DFT results

We ran r²SCAN + harmonic transition-state theory on an unsaturated bond on a Si atom bonded to three other Si atoms, close to the interface of SiO$_2$ on Si(001), model 3 (0.8 Å into the Si from interface 2, total charge 0, reaction: Si• + HF → Si-F + H) (remark: one path at one site in one model; the released atom ends up bonded, not free; the products have a lower arrangement; only H's modes are counted; no tunnelling; not checked against measurements) and found that its k$_r$,H/k$_r$,D at 125 °C is 2.0 and its k$_r$,H/k$_r$,D at 400 °C is 1.6.

When a Si dangling bond (backed by three Si, a centre of the Pb family) near the interface of SiO$_2$/Si$_{0.75}$Ge$_{0.25}$(110) interface with the Si$_{0.75}$Ge$_{0.25}$ strained to Si (0.9 Å into the Si0.75Ge0.25 from interface 1, total charge 0, reaction: Si• + NH3 → Si-NH2 + H) is calculated with r²SCAN + harmonic transition-state theory (remark: one path at one site in one model; the bonds that change differ from those named; the released atom ends up bonded, not free; the products have a lower arrangement; only H's modes are counted; no tunnelling; not checked against measurements), the k$_r$,H/k$_r$,D at 125 °C is 1.9 and the k$_r$,H/k$_r$,D at 400 °C is 1.6.

When an O vacancy near the interface of Al2O3 on In-terminated InAs(001) (0.4 Å into the amorphous Al2O3 from interface 1, the upper cation-terminated (001) face of InAs against Al2O3, total charge 0, reaction: the O vacancy + H2 → 2 H on its cations) is calculated with r²SCAN + harmonic transition-state theory (remark: one path at one site in one model; the H2 is bound to the site; an end point may not be fully relaxed; may include a change elsewhere in the stack; only H's modes are counted, with one too many at the saddle; no tunnelling; not checked against measurements), the k$_r$,H/k$_r$,D at 125 °C is 0.9 and the k$_r$,H/k$_r$,D at 400 °C is 0.9.